[DFT (PBEsol)] tetragonal Ti2AuCuSi4 (P-4m2), under 10 GPa: volumetric strain = -5.921 %